DFT results

the BaGd$_2$PdO$_5$ (100) surface in P4/mbm, no. 127 (terminated by Gd over 2 O) was studied in DFT-r2SCAN, where its surface energy equals 1.6 J m⁻². the NaPrTe$_2$ (100) surface in Fd$\bar{3}$m, no. 227 (terminated by NaPrTe$_2$ over NaPrTe$_2$) was studied in r2SCAN+rVV10, where its surface energy equals 0.4 J m⁻². Within DFT-r2SCAN, the (10-10) surface of Fe2P-type Pt2Ge in P-62m (ending in Pt over Ge, Pt and Pt2Ge) is found to have a surface energy of 1.4 J m⁻². Within r2SCAN+rVV10, the (010) surface of K2SnSe3 in P-1 (ending in K over Se) is found to have a surface energy of 0.3 J m⁻². the Be$_2$(BO$_3$)F (10$\bar{1}$10) surface in R$\bar{3}$c, no. 167 (terminated by a half-occupied layer of F over O) was studied in DFT-r2SCAN, where its surface energy equals 1.0 J m⁻². The (111) surface of Bi2PdO4 in P4/ncc (ending in half a plane of Bi over O, O, BiPdO, O, half a plane of Bi and O) was studied in DFT-r2SCAN, where its surface energy equals 0.7 J m⁻². the Ca$_3$MgPd$_3$ (010) surface in Cmcm, no. 63 (terminated by 2 Ca over Pd and 2 Pd) was studied in DFT-r2SCAN, where its surface energy equals 0.8 J m⁻². the KCuZrSe$_3$ (011) surface in Cmcm, no. 63 (terminated by Cu over 2 Se) was studied in DFT-r2SCAN, where its surface energy equals 0.4 J m⁻². The (010) surface of RhSi in P21/c (ending in RhSi over RhSi) was studied in DFT-r2SCAN, where its surface energy equals 1.9 J m⁻². Within DFT-r2SCAN, the ZrSb (010) surface in Cmcm, no. 63 (terminated by Sb over 2 Sb) is found to have a surface energy of 0.9 J m⁻². Within DFT-r2SCAN, the (110) surface of Zr4CN3 in Pm-3m (ending in half a plane of Zr2N2 over Zr2CN) is found to have a surface energy of 2.3 J m⁻². the BaHgSn (10$\bar{1}$1) surface in P6$_3$/mmc, no. 194 (terminated by a half-occupied layer of Ba over Hg) was studied in DFT-r2SCAN, where its surface energy equals 0.6 J m⁻². Within DFT-r2SCAN, the (100) surface of Ti9Se2 in Pbam (ending in half a plane of Ti over half a plane of Ti, half a plane of Ti, half a plane of Ti and Se) is found to have a surface energy of 1.7 J m⁻². Within DFT-r2SCAN, the Th$_6$Mg$_{23}$ (110) surface in Fm$\bar{3}$m, no. 225 (terminated by a half-occupied layer of Mg over 2 Mg) is found to have a surface energy of 1.1 J m⁻². Within DFT-r2SCAN, the (110) Bi<sub>2</sub>AlTi<sub>4</sub> surface in I4/mcm (half a layer of Bi termination above 2 Ti) is found to have a surface energy of 0.9 J m⁻². the Ti$_3$B$_2$ (110) surface in P4/mbm, no. 127 (terminated by a half-occupied layer of Ti over Ti) was studied in DFT-r2SCAN, where its surface energy equals 2.7 J m⁻².